Simulation summary

[PBEsol] wurtzite LiF [P63mc]: piezoelectric coefficient e33 along the direction of its maximum = 0.95 C/m2, largest d33 over all crystal orientations = 31.2 pC/N, maximum piezoelectric voltage constant g33 = 369.5 mV m/N, max. piezoelectric shear coefficient d_shear = 36.3 pC/N, hydrostatic piezoelectric charge coefficient = 4.9 pC/N, max. k_t² = 23.7 %
[PBEsol] MgAlSiN3 [Cc]: piezoelectric coefficient e33 along the direction of its maximum = 1.86 C/m2, largest d33 over all crystal orientations = 8.5 pC/N, maximum piezoelectric voltage constant g33 = 74.1 mV m/N, max. piezoelectric shear coefficient d_shear = 10.1 pC/N, hydrostatic piezoelectric charge coefficient = 1.7 pC/N, max. k_t² = 10.8 %
[r²SCAN] Li2CdOCl2 [Cmc21]: piezoelectric coefficient e33 along the direction of its maximum = 0.45 C/m2, largest d33 over all crystal orientations = 15.4 pC/N, maximum piezoelectric voltage constant g33 = 191.1 mV m/N, max. piezoelectric shear coefficient d_shear = 30.5 pC/N, hydrostatic piezoelectric charge coefficient = 7.3 pC/N, max. k_t² = 4.1 %
[r²SCAN] KIO3 [P1]: piezoelectric coefficient e33 along the direction of its maximum = 0.89 C/m2, largest d33 over all crystal orientations = 22.4 pC/N, maximum piezoelectric voltage constant g33 = 237.1 mV m/N, max. piezoelectric shear coefficient d_shear = 31.6 pC/N, hydrostatic piezoelectric charge coefficient = 14.1 pC/N, max. k_t² = 19.9 %
[PBEsol] Na2H(OH) [Pm]: piezoelectric coefficient e33 along the direction of its maximum = 0.33 C/m2, largest d33 over all crystal orientations = 12.1 pC/N, maximum piezoelectric voltage constant g33 = 106.8 mV m/N, max. piezoelectric shear coefficient d_shear = 21.1 pC/N, hydrostatic piezoelectric charge coefficient = 5.7 pC/N, max. k_t² = 2.7 %
[PBEsol] CsPbClF2 [P3m1]: piezoelectric coefficient e33 along the direction of its maximum = 0.39 C/m2, largest d33 over all crystal orientations = 28.7 pC/N, maximum piezoelectric voltage constant g33 = 190.0 mV m/N, max. piezoelectric shear coefficient d_shear = 56.6 pC/N, hydrostatic piezoelectric charge coefficient = 0.1 pC/N, max. k_t² = 2.8 %
[r2SCAN+rVV10] LuIn6P7S28 [I-4]: piezoelectric coefficient e33 along the direction of its maximum = 0.33 C/m2, largest d33 over all crystal orientations = 16.6 pC/N, maximum piezoelectric voltage constant g33 = 186.8 mV m/N, max. piezoelectric shear coefficient d_shear = 56.9 pC/N, hydrostatic piezoelectric charge coefficient = 0.0 pC/N, largest transverse piezoelectric stress coefficient e31,f of a film clamped in plane = 0.53 C/m2
[PBEsol] SbAsF6 [Fdd2]: piezoelectric coefficient e33 along the direction of its maximum = 1.18 C/m2, largest d33 over all crystal orientations = 53.6 pC/N, maximum piezoelectric voltage constant g33 = 506.2 mV m/N, max. piezoelectric shear coefficient d_shear = 99.0 pC/N, max. k_t² = 37.5 %, minimum principal converse piezoelectric coefficient d with the field along the polar axis = -37.6 pC/N
[LDA] K2W4O13 [P6]: piezoelectric coefficient e33 along the direction of its maximum = 7.79 C/m2, largest d33 over all crystal orientations = 48.7 pC/N, maximum piezoelectric voltage constant g33 = 66.1 mV m/N, max. piezoelectric shear coefficient d_shear = 53.1 pC/N, hydrostatic piezoelectric charge coefficient = 7.7 pC/N, max. k_t² = 45.6 %
[r²SCAN] CsNb3O6(SeO3)(TeO3) [P63]: piezoelectric coefficient e33 along the direction of its maximum = 0.56 C/m2, largest d33 over all crystal orientations = 9.9 pC/N, maximum piezoelectric voltage constant g33 = 66.2 mV m/N, max. piezoelectric shear coefficient d_shear = 19.2 pC/N, hydrostatic piezoelectric charge coefficient = 11.1 pC/N, max. k_t² = 3.8 %
[PBEsol] Li2HgBr4 [I-42m]: piezoelectric coefficient e33 along the direction of its maximum = 0.23 C/m2, largest d33 over all crystal orientations = 16.0 pC/N, maximum piezoelectric voltage constant g33 = 250.8 mV m/N, max. piezoelectric shear coefficient d_shear = 43.5 pC/N, hydrostatic piezoelectric charge coefficient = 0.0 pC/N, max. k_t² = 4.1 %
[PBEsol] Na7(HPO4)2(PO4) [Pmn21]: piezoelectric coefficient e33 along the direction of its maximum = 1.08 C/m2, largest d33 over all crystal orientations = 19.2 pC/N, maximum piezoelectric voltage constant g33 = 255.8 mV m/N, max. piezoelectric shear coefficient d_shear = 26.4 pC/N, hydrostatic piezoelectric charge coefficient = 5.3 pC/N, max. k_t² = 22.9 %
[PBEsol] Na3SBr [R3c]: piezoelectric coefficient e33 along the direction of its maximum = 0.15 C/m2, largest d33 over all crystal orientations = 12.8 pC/N, maximum piezoelectric voltage constant g33 = 155.7 mV m/N, max. piezoelectric shear coefficient d_shear = 12.9 pC/N, hydrostatic piezoelectric charge coefficient = 3.9 pC/N, max. k_t² = 1.3 %
[PBEsol] NaTaO3 [R3c]: piezoelectric coefficient e33 along the direction of its maximum = 5.45 C/m2, largest d33 over all crystal orientations = 27.8 pC/N, maximum piezoelectric voltage constant g33 = 17.8 mV m/N, max. piezoelectric shear coefficient d_shear = 37.0 pC/N, hydrostatic piezoelectric charge coefficient = 14.5 pC/N, max. k_t² = 8.2 %
[PBEsol] Cd(IO3)2 [P1]: piezoelectric coefficient e33 along the direction of its maximum = 1.41 C/m2, largest d33 over all crystal orientations = 65.9 pC/N, maximum piezoelectric voltage constant g33 = 514.4 mV m/N, max. piezoelectric shear coefficient d_shear = 53.9 pC/N, hydrostatic piezoelectric charge coefficient = 55.6 pC/N, max. k_t² = 45.8 %
[PBEsol] LiBF4 [Pmn21]: piezoelectric coefficient e33 along the direction of its maximum = 0.27 C/m2, largest d33 over all crystal orientations = 8.2 pC/N, maximum piezoelectric voltage constant g33 = 133.4 mV m/N, max. piezoelectric shear coefficient d_shear = 15.9 pC/N, hydrostatic piezoelectric charge coefficient = 2.9 pC/N, max. k_t² = 2.6 %
[PBEsol] rhombohedral CsGeCl3: piezoelectric coefficient e33 along the direction of its maximum = 0.94 C/m2, largest d33 over all crystal orientations = 29.8 pC/N, maximum piezoelectric voltage constant g33 = 174.8 mV m/N, max. piezoelectric shear coefficient d_shear = 35.5 pC/N, hydrostatic piezoelectric charge coefficient = 54.3 pC/N, max. k_t² = 19.8 %
[r²SCAN] K2MgCl4 [P21]: piezoelectric coefficient e33 along the direction of its maximum = 0.28 C/m2, largest transverse piezoelectric stress coefficient e31,f of a film clamped in plane = 0.27 C/m2, maximum energy harvesting figure of merit e31,f²/ε = 0.9 GPa
[r²SCAN] V2O5 [Pna21]: piezoelectric coefficient e33 along the direction of its maximum = 1.61 C/m2, largest d33 over all crystal orientations = 24.3 pC/N, maximum piezoelectric voltage constant g33 = 91.9 mV m/N, max. piezoelectric shear coefficient d_shear = 46.6 pC/N, hydrostatic piezoelectric charge coefficient = 20.0 pC/N, max. k_t² = 12.9 %
[r2SCAN+rVV10] LuIn8P9S36 [I-4]: piezoelectric coefficient e33 along the direction of its maximum = 0.30 C/m2, largest d33 over all crystal orientations = 12.7 pC/N, maximum piezoelectric voltage constant g33 = 149.5 mV m/N, max. piezoelectric shear coefficient d_shear = 42.6 pC/N, hydrostatic piezoelectric charge coefficient = 0.0 pC/N, largest transverse piezoelectric stress coefficient e31,f of a film clamped in plane = 0.47 C/m2
[PBEsol] Na2ZnSiS4 [I-4]: piezoelectric coefficient e33 along the direction of its maximum = 0.60 C/m2, hydrostatic piezoelectric charge coefficient = 0.0 pC/N, max. k_t² = 6.9 %, largest transverse piezoelectric stress coefficient e31,f of a film clamped in plane = 1.69 C/m2
[r²SCAN] Ca7Mg5Te4O24 [R3]: piezoelectric coefficient e33 along the direction of its maximum = 2.97 C/m2, largest d33 over all crystal orientations = 20.4 pC/N, maximum piezoelectric voltage constant g33 = 79.5 mV m/N, max. piezoelectric shear coefficient d_shear = 17.8 pC/N, hydrostatic piezoelectric charge coefficient = 14.0 pC/N, max. k_t² = 21.1 %
[PBEsol] Na2CaSiO4 [Pc]: piezoelectric coefficient e33 along the direction of its maximum = 0.90 C/m2, largest d33 over all crystal orientations = 19.7 pC/N, maximum piezoelectric voltage constant g33 = 246.2 mV m/N, max. piezoelectric shear coefficient d_shear = 26.7 pC/N, hydrostatic piezoelectric charge coefficient = 2.3 pC/N, max. k_t² = 14.2 %
[PBEsol] TbScTa2O8 [C2]: piezoelectric coefficient e33 along the direction of its maximum = 1.01 C/m2, largest d33 over all crystal orientations = 8.8 pC/N, maximum piezoelectric voltage constant g33 = 40.8 mV m/N, max. piezoelectric shear coefficient d_shear = 22.4 pC/N, hydrostatic piezoelectric charge coefficient = 1.8 pC/N, max. k_t² = 1.9 %
[r²SCAN] BaGa12O19 [P63mc]: piezoelectric coefficient e33 along the direction of its maximum = 0.97 C/m2, largest d33 over all crystal orientations = 4.2 pC/N, maximum piezoelectric voltage constant g33 = 29.6 mV m/N, max. piezoelectric shear coefficient d_shear = 3.9 pC/N, hydrostatic piezoelectric charge coefficient = 2.8 pC/N, max. k_t² = 2.5 %
[PBEsol] Na2MgSiS4 [Pc]: piezoelectric coefficient e33 along the direction of its maximum = 0.66 C/m2, max. k_t² = 14.3 %, largest squared coupling factor of the thickness-shear mode = 32.2 %, largest transverse piezoelectric stress coefficient e31,f of a film clamped in plane = 0.96 C/m2, maximum energy harvesting figure of merit e31,f²/ε = 12.1 GPa
[PBEsol] NaSrBrCl2 [P63mc]: piezoelectric coefficient e33 along the direction of its maximum = 0.62 C/m2, largest d33 over all crystal orientations = 53.6 pC/N, maximum piezoelectric voltage constant g33 = 535.0 mV m/N, max. piezoelectric shear coefficient d_shear = 51.3 pC/N, hydrostatic piezoelectric charge coefficient = 28.5 pC/N, max. k_t² = 21.7 %
[PBEsol] LaSnTaO6 [P321]: piezoelectric coefficient e33 along the direction of its maximum = 0.01 C/m2, hydrostatic piezoelectric charge coefficient = 0.0 pC/N, max. k_t² = 0.0 %, largest squared coupling factor of the thickness-shear mode = 0.5 %